Simulation summary

Calculations on PaCsP2 (space group R-3m, no. 166) with hybrid DFT (HSE06) yield a calculated minimum direct band gap of 2.07 eV, a calculated band gap with SOC of 1.96 eV and a calculated smallest same-k valence-to-conduction gap with SOC of 2.04 eV.
With hybrid DFT (HSE06), we obtain for FeNa4I6F (space group F-43m, no. 216) a calculated minimum direct band gap of 1.86 eV and a calculated band gap with SOC of 1.67 eV.
Calculations on TmTl2NaF6 (space group C2/m, no. 12) with DFT (r2SCAN) (remark: 4f levels left out) yield a calculated minimum direct band gap of 4.84 eV, a calculated band gap with SOC of 4.64 eV and a calculated smallest same-k valence-to-conduction gap with SOC of 4.65 eV.
With r²SCAN+rVV10, we obtain for LiTl2SbS4 (space group I-4) a calculated minimum direct band gap of 2.12 eV and a calculated band gap with SOC of 1.86 eV.
Calculations on W2TaBiO10 (space group Amm2, no. 38) with DFT (r2SCAN) yield a calculated minimum direct band gap of 1.57 eV and a calculated band gap with SOC of 1.24 eV.
Calculations on Hg2BaF6 (space group P-31m, no. 162) with hybrid DFT (HSE06) yield a calculated minimum direct band gap of 4.41 eV, a calculated band gap with SOC of 4.03 eV and a calculated smallest same-k valence-to-conduction gap with SOC of 4.23 eV.
Calculations on Sr2AlO3F (space group P4/nmm) with hybrid DFT (HSE06) yield a calculated minimum direct band gap of 5.92 eV and a calculated band gap with SOC of 5.07 eV.
Calculations on CdBaRb2As2 (space group Pmc2_1, no. 26) with r²SCAN+rVV10 yield a calculated minimum direct band gap of 0.54 eV.
With hybrid DFT (HSE06), we obtain for MnN4H8Cl2 (space group C2/m) a calculated minimum direct band gap of 4.96 eV.
Calculations on ScLiSe2 (space group R-3m, no. 166) with hybrid DFT (HSE06) yield a calculated minimum direct band gap of 3.00 eV, a calculated band gap with SOC of 1.85 eV and a calculated smallest same-k valence-to-conduction gap with SOC of 2.84 eV.
Calculations on InLiTeSe (space group Cc, no. 9) with hybrid DFT (HSE06) yield a calculated minimum direct band gap of 2.26 eV, a calculated band gap with SOC of 2.10 eV and a calculated smallest same-k valence-to-conduction gap with SOC of 2.10 eV.
Calculations on Na3NdEr2S6 (space group C2/m) with DFT (r2SCAN) (remark: 4f levels left out) yield a calculated minimum direct band gap of 2.97 eV.
With hybrid DFT (HSE06), we obtain for CsLi6NbO6 (space group R-3m) a calculated minimum direct band gap of 5.47 eV and a calculated band gap with SOC of 5.23 eV.
With r²SCAN+rVV10, we obtain for CsTlNpSe3 (space group P21/m) a calculated minimum direct band gap of 1.09 eV and a calculated band gap with SOC of 0.78 eV.
With DFT (r2SCAN), we obtain for Ir4Ti3Ba2O18 (space group P2_1/c, no. 14) a calculated minimum direct band gap of 0.41 eV.
Calculations on CrRa2F6 (space group Cmce, no. 64) with hybrid DFT (HSE06) yield a calculated minimum direct band gap of 3.85 eV and a calculated band gap with SOC of 3.74 eV.
With hybrid DFT (HSE06), we obtain for CeTl2KOF5 (space group I4mm, no. 107) a calculated minimum direct band gap of 4.47 eV, a calculated band gap with SOC of 4.27 eV and a calculated smallest same-k valence-to-conduction gap with SOC of 4.27 eV.
Calculations on Li2ZnRhF8 (space group Cmmm) with hybrid DFT (HSE06) yield a calculated minimum direct band gap of 2.17 eV.
Calculations on RbBiS4C4N4 (space group P2_12_12, no. 18) with hybrid DFT (HSE06) yield a calculated minimum direct band gap of 3.66 eV, a calculated band gap with SOC of 2.79 eV and a calculated smallest same-k valence-to-conduction gap with SOC of 2.91 eV.
Calculations on VTe3 (space group P2_1/c, no. 14) with hybrid DFT (HSE06) yield a calculated minimum direct band gap of 0.90 eV.
Calculations on YS2H2I (space group P2_1/m, no. 11) with hybrid DFT (HSE06) yield a calculated minimum direct band gap of 3.12 eV, a calculated band gap with SOC of 2.90 eV and a calculated smallest same-k valence-to-conduction gap with SOC of 2.90 eV.
Calculations on Gd3GaS6 (space group Cmc21) with DFT (r2SCAN) yield a calculated minimum direct band gap of 2.46 eV.
Calculations on Ag2Ba2S3 (space group C2/m, no. 12) with hybrid DFT (HSE06) yield a calculated minimum direct band gap of 2.20 eV and a calculated band gap with SOC of 2.15 eV.
With hybrid DFT (HSE06), we obtain for CeNa2Rb2O4 (space group C2/m, no. 12) a calculated minimum direct band gap of 3.73 eV and a calculated band gap with SOC of 3.61 eV.
Calculations on C15H13Br2MnN3 (space group P-1, no. 2) with hybrid DFT (HSE06) yield a calculated minimum direct band gap of 3.09 eV.
Calculations on AlCsP2Se2S5 (space group C2, no. 5) with hybrid DFT (HSE06) yield a calculated minimum direct band gap of 3.25 eV and a calculated band gap with SOC of 3.19 eV.
Calculations on MoNaKF6 (space group P-31c, no. 163) with hybrid DFT (HSE06) yield a calculated minimum direct band gap of 2.28 eV.
With hybrid DFT (HSE06), we obtain for Ca2Mn(BO3)2 (space group C2/m) a calculated minimum direct band gap of 4.67 eV.
With hybrid DFT (HSE06), we obtain for IrIn2O6 (space group P4_2/mnm, no. 136) a calculated minimum direct band gap of 1.33 eV.
With hybrid DFT (HSE06), we obtain for C13H19ClO3 (space group P-1, no. 2) a calculated minimum direct band gap of 5.34 eV and a calculated band gap with SOC of 5.34 eV.
Calculations on MoRbCsS4 (space group P2_1/m, no. 11) with hybrid DFT (HSE06) yield a calculated minimum direct band gap of 2.59 eV and a calculated band gap with SOC of 2.56 eV.
With hybrid DFT (HSE06), we obtain for LaO2H2Cl (space group Pnma, no. 62) a calculated minimum direct band gap of 6.33 eV and a calculated band gap with SOC of 6.30 eV.